{"compound": "aqueous conversion of [Cu(C8H4O4)(H2O)5] (octahedral, doublet, ligand bound by 1 carboxyl O) to [Cu(C8H4O4)(H2O)2] (square planar, doublet, ligand bound by 2 carboxyl O)", "system": "balanced by liquid water; ligand, in any protonation state: phthalate", "method": "LC-ωPBE-D3(BJ)/SMD//B3LYP-D4 with no outer waters", "remark": "not checked against measurements", "standard Gibbs energy change at 25 °C [kJ/mol]": -23.6}
{"compound": "aqueous conversion of [Mn(C2H4NO2)2(H2O)2] (distorted octahedral, sextet, ligand bound by 2 amine N and 2 carboxyl O) to [Mn(C2H4NO2)2(H2O)3] (octahedral, sextet, ligand bound by 1 amine N and 2 carboxyl O)", "system": "balanced by liquid water; ligand, in any protonation state: glycinate", "method": "LC-ωPBE-D3(BJ)/SMD//B3LYP-D4 with no outer waters", "remark": "not checked against measurements", "standard Gibbs energy change at 25 °C [kJ/mol]": 24.4}
{"compound": "aqueous conversion of [TaO(H2SiO4)(OH)3(H2O)]²⁻ (distorted octahedral, singlet, ligand bound by 1 O, protonated at O ×2) to [TaO(H2SiO4)(OH)3]²⁻ (octahedral, singlet, ligand bound by 2 O, protonated at O ×2)", "system": "balanced by liquid water; ligand, in any protonation state: silicate", "method": "PBE0-D3(BJ)/SMD//B3LYP-D4 with no outer waters", "remark": "not checked against measurements", "standard Gibbs energy change at 25 °C [kJ/mol]": 5.5}
{"compound": "aqueous conversion of [Cu(H2P2O7)(H2O)2]⁻ (distorted T-shaped, singlet, ligand bound by 1 phosphoryl O, protonated at phosphoryl O ×2) to [Cu(H2P2O7)(H2O)3]⁻ (tetrahedral, singlet, ligand bound by 1 phosphoryl O, protonated at phosphoryl O ×2)", "system": "balanced by liquid water; ligand, in any protonation state: pyrophosphate", "method": "r2SCAN-D4/SMD//B3LYP-D4 with no outer waters", "remark": "not checked against measurements", "standard Gibbs energy change at 25 °C [kJ/mol]": 10.6}